Within HSE06, K3Mn2SnCl9 (potassium manganese tin chloride) (space group P-3m1, no. 164) is found to have a calculated band gap of 3.88 eV. Within r²SCAN+rVV10, GeClF3 (space group P21, no. 4) is found to have an electron density of states mass of 0.73 m_e, an effective density of conduction states at 300 K of 1.6e+19 per cm³, a distance to the next conduction band of 1.05 eV, a hole mass of 13 m_e, a hole density of states mass of 18 m_e and an effective density of valence states at 300 K of 1.9e+21 per cm³. C6H12N2NiO6 (space group P21, no. 4) was studied in r²SCAN+U+rVV10, where its effective density of valence states at 300 K equals 1.7e+20 per cm³, its distance to the next valence band of its spin equals 0.00 eV and its distance to the valence top of the other spin equals 0.58 eV. Na2Co(HPO3)2 (space group P212121) was studied in r²SCAN+U, where its energy above hull equals 12 meV/atom and its density equals 2.97 g/cm³. Within r2SCAN, intermetallic Zn2Ga6Al (space group R3, no. 146) is found to have an absorption of a small sphere in water (400 to 700 nm) of 4.3 μm²/μm³ and an absorption of a small sphere in water (700 to 1350 nm) of 1.2 μm²/μm³. Am5S6 (americium sulfide) (space group C2/m, no. 12) was studied in r²SCAN+rVV10, where its calculated whole band gap of the insulating spin equals 3.06 eV. intermetallic Sr2AgGa (space group P4/mmm, no. 123) was studied in r2SCAN, where its wavelength (dip in reflectance) equals 680 nm and its reflectance (dip in reflectance) equals 52 %. Rb2TlPaTe4 (space group P2/m) was studied in r²SCAN+rVV10, where its electrons per atom (filled shells, Rb 4p) equals 6.0, its band centre from the valence band top (filled shells, Rb 4p) equals -11.51 eV, its electrons per atom (filled shells, Tl 6s) equals 1.9, its band centre from the valence band top (filled shells, Tl 6s) equals -4.38 eV, its electrons per atom (filled shells, Tl 6p) equals 1.2 and its electrons per atom (filled shells, Pa 6d) equals 2.8.